DFT results

When β-GaS in P6₃/mmc (+2.25% [112̄0]/[11̄00] shear strain) is calculated with r2SCAN+D3(BJ), the directionally averaged hole effective mass (harmonic mean) is 0.478 m_e, the energy relative to the unstrained structure is 1.514 meV/atom and the σ_shear is 1.012 GPa.
We ran rVV10 on monoclinic C₂₀H₁₈ in C2 and found that its directionally averaged hole effective mass (harmonic mean) is 3.402 m_e.
When monoclinic silver manganese fluoride (Ag₂MnF₆) in C2/m is calculated with vdW-DF-C09 (remark: doubtful), the directionally averaged hole effective mass (harmonic mean) is 3.637 m_e.
When tetragonal Hf₂SiGeO₈ in I4̄m2 is calculated with PBEsol+U, the directionally averaged hole effective mass (harmonic mean) is 2.642 m_e.
When trigonal SnHf₂SSe₅ in P3m1 (+2% biaxial strain parallel to (0001), zero out-of-plane strain) is calculated with DFT (LDA), the directionally averaged hole effective mass (harmonic mean) is 0.266 m_e.
When calcite-type InBO₃ (uniaxial strain ε = +2% along [11̄00]) is calculated with GLLB-SC, the directionally averaged hole effective mass (harmonic mean) is 1.765 m_e.
When CaGe2S3 in I4/mmm is calculated with DFT-PBEsol, the directionally averaged hole effective mass (harmonic mean) is 0.083 m_e.
When tetragonal ZnB₂O₄ in I4/m is calculated with mTASK (remark: doubtful), the directionally averaged hole effective mass (harmonic mean) is 2.925 m_e.